Calculated properties

crystal & symmetry & case & functional & remark & result \\
\hline
Sr3GeO5 & P-43m & - & TM & - & V/N 17 A^3/atom \\
rhombohedral CuF3 & R-3c & - & vdW-DF3-opt1 & - & V/N 11 A^3/atom \\
cubic MgHfIrAl & F-43m & - & DD-r2SCANH & - & calculated minimum direct band gap 1.937 eV \\
cubic ordered Al0.75Ga0.25 & Pm-3m & - & DFT (LDA) & - & D(E) averaged from about 0.2 eV below to about 0.2 eV above EF 0.386 states/eV per atom; ⟨vF⟩ 12.47 10⁵ m/s \\
Sr2BiBr2 & I4/mmm & - & GAM & - & formation enthalpy -1.2 eV atom⁻¹ \\
wurtzite CdSe & - & -1% equibiaxial strain in (10-10) & DFT-r2SCAN & - & strain energy 1.219 meV/atom; avg. in-plane stress (+ = tension) -0.679 GPa \\
rhombohedral YScN2 & R3m & - & PET-MAD-S 1.6 (machine-learned potential) & - & C44 137.7 GPa; νH 0.179; vL (polycrystal) 8.133 km s⁻¹; transverse sound velocity vt of the polycrystalline aggregate 5.085 km s⁻¹; elastic-constant Debye temperature TD 709.5 K \\
tetragonal ordered In0.4Ga0.2Al0.4N & I-4m2 & - & DFT-r2SCAN & without LO-TO splitting & highest-frequency Γ mode without LO–TO splitting 737 cm^-1 \\
tetragonal CsNa2SbS4 & I-42m & - & DFT-PBEsol & - & elastic-constant Debye temperature TD 186.6 K \\
trigonal SnMn2S6 & P-3m1 & at the lattice parameters of TiMn2S6 & DFT (LDA) & - & net magnetic moment μ 0.6 μB per atom \\
rhombohedral Sr2RhGa & R3m & - & DFT-PBEsol & without LO-TO splitting & highest-frequency Γ mode without LO–TO splitting 222 cm^-1 \\
hexagonal CaRh3SiGe & P-6m2 & - & MS-PBEl & - & V/N 17 A^3/atom \\